[transition-state theory on r2SCAN+rVV10 (no better than guessing on published processes)] bare TiN(100) versus amorphous Si3N4 with 4.3 NH2 and 4.3 NH per nm², initial uptake of RuO4 after the inhibitor trimethoxy(propyl)silane (100 Pa; a full layer wherever it stays), precursor at 10 Pa (remark: this method missed its lab check on sticking probabilities; first steps on ideal surfaces, not a film's selectivity; one patch of a glass that a learned potential made; the limits are for a further step that takes 1 s or no time; the slab has a lower form; this approach missed its lab check on selectivity): lower bound of log10 of the TiN(100)-to-Si₃N₄ uptake-rate ratio at 150 °C = 7.5, lower bound of log10 of the TiN(100)-to-Si₃N₄ uptake-rate ratio at 250 °C = 6.9, lower bound of log10 of the TiN(100)-to-Si₃N₄ uptake-rate ratio at 350 °C = 6.4, upper estimate of the log10 relative uptake rate, TiN (100) versus Si₃N₄, at 150 °C = 10.4, upper estimate of the log10 relative uptake rate, TiN (100) versus Si₃N₄, at 250 °C = 9.2, upper estimate of the log10 relative uptake rate, TiN (100) versus Si₃N₄, at 350 °C = 8.4